Within ωB97M-V/SMD//B3LYP-D4, the second transition state in the aqueous cleavage of the Si-N bond of Si(OSiH3)2(NH2)-NHSiH3 (a cluster model of silicon oxynitride) by H2PO4⁻ (3 further explicit waters, etchant at 1 mol/L, associative path; at this point: H transfer) is found to have a Wiberg bond index of the Si–N bond to the leaving group of 0.55, an intrinsic atomic orbital partial charge on the central silicon atom of 1.83 e and an IAO atomic charge on the departing N atom of -1.08 e.

Within ωB97M-V/SMD//B3LYP-D4, the fifth intermediate in the aqueous cleavage of the Si-N bond of Si(NH2)3-NH2 (a cluster model of silicon nitride) by H3PO4 (4 further explicit waters, etchant at 1 mol/L, associative path; at this point: adduct) is found to have a Wiberg bond index of the Si–N bond to the leaving group of 0.48, an intrinsic atomic orbital partial charge on the central silicon atom of 1.75 e and an IAO atomic charge on the departing N atom of -0.76 e.